First-principles data

Task: estimate the r²SCAN-D4//PBE0-D3(BJ) result for the gas-phase reaction Mg(hfac)2 → Mg(hfac) + hfac (hfac: hexafluoroacetylacetonato) (remark: not checked against measurements).
Answer: bond dissociation enthalpy at 298 K 541.1 kJ mol⁻¹

Q: What does ωB97M-V//ωB97X-D3(BJ) give for the gas-phase dissociation PCl2(NHtBu)⁻ (in loosely held pieces) → PCl2 + NHtBu⁻ (remark: not checked against measurements)?
A: The dissociation energy at 0 K is 3.65 eV.